Calculated properties

We ran PBEsol on a neutral interstitial H atom in ordered In₀.₅Al₀.₅As₀.₅Sb₀.₅ (No. 160) (28 atoms per supercell) and found that its electronic DOS in a window of about ±0.4 eV centered on the Fermi energy is 0.397 states/eV per atom.
We ran MACE-MPA-0 (machine-learned potential) on ordered LiAl₀.₅In₀.₅Te₂ (No. 82) and found that its K_0 is 26 GPa.